transition-state theory on HSE06-D3(BJ)//r2SCAN+rVV10 predicts that the reaction Si-H* + VO(OiPr)3 → Si-VO(OiPr)2* + iPrOH (ligand exchange on a hydrogen-ended surface) on Si(100)-(2×1), with one H on each dimer atom (1.18 nm² cell) (remark: not checked against measurements; crowded by its periodic images) has a log10 of the rate constant of crossing the barrier in s⁻¹ (from the adsorbed state, 100 °C) of -7.1, a log10 of the rate constant of crossing the barrier in s⁻¹ (from the adsorbed state, 200 °C) of -2.9, a log10 of the rate constant of crossing the barrier in s⁻¹ (from the adsorbed state, 300 °C) of -0.2 and a log10 of the rate constant of crossing the barrier in s⁻¹ (from the adsorbed state, 400 °C) of 1.8.
transition-state theory on HSE06-D3(BJ)//r2SCAN+rVV10 with a ωB97M-V cluster correction gives the etch step (*Ge)(*GeH)(*Si)Si(OH) + HF(g) + HF(g) → (*Ge)(*Si)SiF(OH) + *GeH2 + HF(g) (HF breaking the Si-Ge dimer bond, with a second HF as the proton's relay) on Si<sub>0.5</sub>Ge<sub>0.5</sub>(100) surface with OH on the Si atom and H on the Ge atom of every dimer, on alternating sides of the dimer row (central Si, starting bonds to O/Si/Ge/Ge = 1.66/2.36/2.40/2.46 Å, dissociation of the 2.46 Å bond, 1.22 nm² per cell) (remark: r2SCAN+rVV10 missed its lab check on barriers; a higher saddle may lie on the way; one random arrangement of the alloy) a log10 of the rate constant of crossing the barrier in s⁻¹ (from the adsorbed state, 25 °C) of -15.9, a log10 of the rate constant of crossing the barrier in s⁻¹ (from the adsorbed state, 250 °C) of -3.6 and a log10 of the rate constant of crossing the barrier in s⁻¹ (from the adsorbed state, 600 °C) of 2.9.
transition-state theory on ωB97M-V//r2SCAN+rVV10 predicts that the reaction O-H* + O-AlEt2* → (O)2AlEt* + C2H6 (later ligand exchange; following O-H* + AlEt3 → O-AlEt2* + C2H6; the grafted Al is bonded to one O and one OH of the surface) on amorphous Ta2O5 with 4.7 OH per nm² (1.27 nm² cell) (remark: r2SCAN+rVV10 missed its lab check on barriers; one patch of a glass that a learned potential made) has a log10 of the rate constant of crossing the barrier in s⁻¹ (100 °C) of -1.9, a log10 of the rate constant of crossing the barrier in s⁻¹ (200 °C) of 1.2, a log10 of the rate constant of crossing the barrier in s⁻¹ (300 °C) of 3.2 and a log10 of the rate constant of crossing the barrier in s⁻¹ (400 °C) of 4.6.
transition-state theory on HSE06-D3(BJ)//r2SCAN+rVV10 with a CCSD(T) cluster correction gives the reaction Ge-O-H* + InMe3 → Ge-O-InMe2* + CH4 (next cycle's ligand exchange; following O-H* + GeCl4 → O-GeCl3* + HCl and then O-GeCl3* + H2O → O-GeCl2(OH)* + HCl and then O-GeCl2(OH)* + H2O → O-GeCl(OH)2* + HCl and then O-GeCl(OH)2* + H2O → O-Ge(OH)3* + HCl; the grafted Ge is bonded to one O of the surface) on α-cristobalite SiO2(101) with 4.9 single silanols per nm² (1.63 nm² cell) (remark: r2SCAN+rVV10 missed its lab check on barriers) a log10 of the rate constant of crossing the barrier in s⁻¹ (from the adsorbed state, 300 °C) of 6.1 and a log10 of the rate constant of crossing the barrier in s⁻¹ (from the adsorbed state, 400 °C) of 7.1.